DFT results

| Compound | System | Theory | Shortest bond from adsorbate Al to surface F [Å] | Largest change in Al-C bond length on adsorption [Å] |
|---|---|---|---|---|
| AlMe3 adsorbed on α-cristobalite SiO2(101) with 4.9 F per nm² | molecular adsorption, coverage 0.61 nm⁻² | r2SCAN+rVV10 | 2.23 | 0.014 |